Task: estimate the RPBE on r²SCAN+rVV10 geometries result for a shorted metal-ferroelectric-metal structure of Pca2_1 Hf0.5Zr0.5O2(001) with O-terminated IrO2(100) as top and bottom electrodes (8 cation planes thick, ordered alloy, rutile IrO2 strained to fit the film, abrupt single-domain model, polarization counted from cubic fluorite, with 1/2 O removed for each outermost cation at its top interface, polarized toward the top interface) (remark: not checked against measurements; an electrode reconstructed; the film became distorted at an interface; the reference film became distorted at an interface).
Answer: shift of the top interface's electron barrier from the stoichiometric interface's -0.02 eV

Q: What does LDA on r²SCAN+rVV10 geometries give for the Mo(110)/wz-Al0.67Sc0.33N(0001)/Mo(110) heterostructure under short-circuit conditions (8 cation planes thick, ordered alloy with zigzag chains of the rarer cation, bcc Mo strained to fit the film, single domain, with In in place of all the outermost cations at its top interface, polarized away from the top interface) (remark: not checked against measurements; an interface reacted)?
A: The shift of the top interface's electron barrier from the stoichiometric interface's is 0.36 eV.

Q: What does TASK on r²SCAN+rVV10 geometries give for a ferroelectric Pca2_1 ZrO2(111) film sandwiched between Ru(0001) electrodes under short-circuit conditions (6 cation planes thick, hcp Ru strained to fit the film, abrupt single-domain model, polarization counted from cubic fluorite, with 1/2 F added for each outermost cation at its top interface, polarized toward the top interface) (remark: not checked against measurements; rough, as the potential in the film isn't linear; the film became distorted at an interface)?
A: The shift of the top interface's electron barrier from the stoichiometric interface's is 0.12 eV.

Q: What does LDA on r²SCAN+rVV10 geometries give for a shorted capacitor of polar (Pca21) Hf0.5Zr0.5O2 (001) between W(110) electrodes (8 cation planes thick, ordered alloy, bcc W strained to fit the film, abrupt single-domain model, polarization counted from cubic fluorite, with W in place of all the outermost cations and 1 O added for each outermost cation at its top interface, polarized away from the top interface) (remark: not checked against measurements; the film became distorted at an interface)?
A: The shift of the top interface's electron barrier from the stoichiometric interface's is 0.86 eV.

Task: estimate the r²SCAN+rVV10 result for a ferroelectric Pca2_1 ZrO2(001) film sandwiched between W(110) electrodes under short-circuit conditions (8 cation planes thick, bcc W strained to fit the film, abrupt single-domain model, polarization counted from cubic fluorite, with 1/2 O added for each outermost cation at its top interface, polarized away from the top interface) (remark: not checked against measurements).
Answer: shift of the top interface's electron barrier from the stoichiometric interface's -0.06 eV

Q: What does r²SCAN+rVV10 give for a shorted capacitor of polar (Pca21) Hf0.5Zr0.5O2 (111) between Rh(111) electrodes (6 cation planes thick, ordered alloy, fcc Rh strained to fit the film, abrupt single-domain model, polarization counted from cubic fluorite, with 1/2 O added and 1/2 H added for each outermost cation at its top interface, polarized away from the top interface) (remark: not checked against measurements)?
A: The shift of the top interface's electron barrier from the stoichiometric interface's is 0.22 eV.

Q: What does PBEsol on r²SCAN+rVV10 geometries give for a shorted capacitor of wurtzite AlN (0001) between Ti-ended TiN(111) electrodes (8 cation planes thick, rock-salt TiN strained to fit the film, abrupt single-domain model, with 1/3 N added for each outermost cation at its top interface, polarized away from the top interface) (remark: not checked against measurements; sensitive to spin in the reference capacitor)?
A: The shift of the top interface's electron barrier from the stoichiometric interface's is 0.71 eV.

Task: estimate the TASK on r²SCAN+rVV10 geometries result for a shorted capacitor of polar (Pca21) HfO2 (001) between Ti-ended TiN(111) electrodes (8 cation planes thick, rock-salt TiN strained to fit the film, abrupt single-domain model, polarization counted from cubic fluorite, with 1 O added for each outermost cation at its top interface, polarized toward the top interface) (remark: not checked against measurements).
Answer: shift of the top interface's electron barrier from the stoichiometric interface's -0.52 eV

Q: What does r²SCAN+rVV10 give for a wurtzite-phase Al0.67Sc0.33N (0001) layer between two grounded Ti-terminated TiN (111) contacts (8 cation planes thick, ordered alloy with zigzag chains of the rarer cation, rock-salt TiN strained to fit the film, abrupt single-domain model, with Sc in place of all the outermost cations at its top interface, polarized away from the top interface) (remark: not checked against measurements; the electrode is strained by up to 5.6%; carriers spilled into the film in r2SCAN+rVV10, so barriers and fields reflect a pinned band edge, not the interface)?
A: The shift of the top interface's electron barrier from the stoichiometric interface's is -1.38 eV.

Task: estimate the TASK on r²SCAN+rVV10 geometries result for a shorted metal-ferroelectric-metal structure of Pca2_1 Hf0.5Zr0.5O2(001) with Ti-terminated TiN(111) as top and bottom electrodes (8 cation monolayers, ordered alloy, rock-salt TiN coherently strained to the film, ideal abrupt single-domain model, polarization with respect to cubic fluorite (Fm-3m), O-deficient top interface with 1/6 O missing per outermost cation, P toward the top interface) (remark: not checked against measurements; a band edge is near the Fermi level in r2SCAN+rVV10, so carriers may spill into the film; electrons in the film probably pin an interface's barrier; the reference film became distorted at an interface).
Answer: shift of the top interface's electron barrier from the stoichiometric interface's -0.19 eV

Task: estimate the RPBE on r²SCAN+rVV10 geometries result for a ferroelectric Pca2_1 Hf0.5Zr0.5O2(111) film sandwiched between Ru(0001) electrodes under short-circuit conditions (6 cation planes thick, ordered alloy, hcp Ru strained to fit the film, abrupt single-domain model, polarization counted from cubic fluorite, with In in place of all the outermost cations and 1/2 O removed for each outermost cation at its top interface, polarized away from the top interface) (remark: not checked against measurements).
Answer: shift of the top interface's electron barrier from the stoichiometric interface's 0.82 eV